First-principles data

Crystal, Case, Theory, Ge-O distance at the transition state (a bond that the reaction forms) [Å], Ge-H distance at the transition state (a bond that the reaction forms) [Å], Scissile O–H bond length in the transition structure [Å], Scissile Ge–Ge bond length in the transition-state geometry [Å], Lower bound on the magnitude of the TS imaginary frequency [1/cm]
H/Ge(100)-(2×1) with H-Ge-Ge-H dimers, "etch step (*Ge)2Ge(OH)2 + H2O(g) → (*Ge)Ge(OH)3 + *GeH (H2O breaking the Ge-Ge back bond; once the site has reacted with 1 H2O), 1.28 nm² slab model", r2SCAN+rVV10, 1.89, 1.80, 1.21, 3.85, 676